Q: What does GGA-PBE give for GeZrO4 (P21/m, No. 11)?
A: The electron effective mass m* is 1.22 m₀.

Task: estimate the r²SCAN result for AuBiNF (P3m1, No. 156).
Answer: electron effective mass m* 0.44 m₀

Task: estimate the GGA-PBE result for ScBa2NbO6 (P4/mmm, No. 123) (ε_biax = +1.5% in the (001) plane) (remark: doubtful).
Answer: electron effective mass m* 0.47 m₀

Task: estimate the GGA-PBE result for titanium orthosilicate (Cmmm, No. 65) (ε_biax = +1% in the (001) plane).
Answer: electron effective mass m* 0.81 m₀

Q: What does GGA-PBE give for α-quartz GeO2 (P3221) (-2% biaxial strain in the (10-10) plane)?
A: The electron effective mass m* is 0.42 m₀.

Task: estimate the GGA-PBE result for zinc-blende boron monophosphide.
Answer: electron effective mass m* 0.31 m₀
Measurements on it find an electron mass of 0.67 m_e (zincblende, 300 K).

Task: estimate the GGA-PBEsol result for YSc2InN4 (Pmm2, No. 25) (ε_biax = -1% in the (001) plane).
Answer: electron effective mass m* 0.25 m₀

Q: What does GGA-PBE give for InAl3P2As2 (Pmm2, No. 25) (+1.6% uniaxial deformation along [100], cell otherwise fixed)?
A: The electron effective mass m* is 0.31 m₀.

Q: What does GGA-PBEsol give for a sheet of TeI (-1.5% biaxial strain in its plane)?
A: The electron effective mass m* is 0.20 m₀.

Q: What does GGA-PBEsol give for lanthanum dititanate (Cmc21, No. 36)?
A: The electron effective mass m* is 1.40 m₀.

Task: estimate the DFT-LDA result for BaGeF4 (P4/nmm, No. 129).
Answer: electron effective mass m* 0.68 m₀

Q: What does r²SCAN give for YScTaNbO8 (P2, No. 3)?
A: The electron effective mass m* is 2.25 m₀.